First-principles data

With LAK on r2SCAN geometries, we obtain for AlP (F-43m) with Ge on 1.56% of the Al sites (3.8×10²⁰ cm⁻³) (periodic array of neutral dopants, at the undoped r2SCAN lattice, no spin-orbit coupling) (remark: not checked against measurements; dopant states pin the Fermi level, so the carrier count is an estimate) a share of the conduction band edge on Ge of 2.2 % and a spin splitting of the conduction band edge (minority minus majority) of 0.007 eV.